Computed values

| Crystal | Case | Theory | Zero-point energy contribution to the adsorption energy prior to reaction [eV] | ZPVE correction to ΔE_rxn (product relative to separated reactants) [eV] |
|---|---|---|---|---|
| Si(100)-(2×1), with one Cl on each dimer atom | etch step (*Si)2(*SiCl)SiCl + H(g) → (*Si)2SiHCl + *SiCl• (H• breaking the Si-Si dimer bond), 1.18 nm² cell | r2SCAN+rVV10 | 0.03 | 0.20 |